Computed values

compound & symmetry & system & theory & remark & result & experiment \\
\hline
Mo1 Si1 Ta1 (100) surface & Pnma, No. 62 & d$_{slab}$ = 13.6 Å & AM05 & - & work function 3.1 eV & - \\
Sr4MoAlO8 & Cmmm & - & hybrid DFT (HSE06) & - & density of states within about 0.4 eV of the Fermi level 0.005 states/eV per atom & - \\
Pd8Al2Sb & C2/m & (100) surface, 19.8 Å film & BEEF-vdW & - & work function 4.7 eV & - \\
AlB2-type vanadium diboride (10$\bar{1}$1) surface & P6/mmm, No. 191 & d$_{slab}$ = 11.7 Å & hybrid DFT (HSE06) & doubtful: it includes the strain energy of another functional's geometry & surface energy 2.2 J/m² & - \\
manganese hexafluorotitanate (MnTiF$_{6}$) & Fm$\bar{3}$m, No. 225 & (001) slab, d$_{slab}$ = 4.0 Å & DFT (r2SCAN) & - & surface energy 0.4 J/m² & - \\
silicon carbide (SiC) & P4$_{2}$/mnm, No. 136 & - & GFN1-xTB (tight binding) & - & bulk modulus 194 GPa & SiC (β (cubic), F-43m): bulk modulus 224 GPa \\
NbW3Mo & Fmm2 & - & DFT-PBEsol & - & density of states within about 0.2 eV of the Fermi level 0.448 states/eV per atom; shear modulus (Hill average) 128.2 GPa; Young's modulus (Hill average) 334.3 GPa; Poisson's ratio (Hill average) 0.304; longitudinal speed of sound in a polycrystal 5.431 km/s; transverse speed of sound in a polycrystal 2.881 km/s & - \\
At5 Cs2 Li3 (010) surface & C2/m, No. 12 & d$_{slab}$ = 7.2 Å & TASK & - & ionization potential 5.3 eV & - \\
I6 Mn1 Rb2 & Fm$\bar{3}$m, No. 225 & - & PET-OMat-S (machine-learned potential) & without LO-TO splitting & highest zone-center phonon frequency 201 cm⁻¹ & - \\
Mo1 O6 Sr3 & R$\bar{3}$, No. 148 & Sc-for-Sr substitution (ScSr), site fraction 1/12 & hybrid DFT (HSE06) & - & substitution energy -1.1 eV & - \\
As1 In7 P1 Sb5 & P1, No. 1 & neutral In vacancy (VIn) (site 2 of 7), 28 atoms per supercell & mBEEF & - & calculated gap between filled and empty levels 0.000 eV & - \\
Cr3 Ru1 V4 & Pmmm, No. 47 & neutral O interstitial (O$_\text{i}$), relative to the pure elements, supercell of 32 atoms & DFT (r2SCAN) & - & formation energy -2.7 eV & - \\